Computed values

molybdenum disilicide [I4/mmm], C11b structure, uniaxial [001] tension superimposed on a constant hydrostatic tensile stress of 2 GPa, other stress components relaxed, stress and strain relative to the hydrostatic state
functional: r²SCAN
remark: past the first instability in r2SCAN
shortest Mo-Si distance (among the unstrained crystal's neighbours, at the highest stress): 2.63 Å
longest Mo-Si distance (among the unstrained crystal's neighbours, at the highest stress): 3.20 Å
shortest Si-Si distance (among the unstrained crystal's neighbours, at the highest stress): 2.82 Å
longest Si-Si distance (among the unstrained crystal's neighbours, at the highest stress): 2.85 Å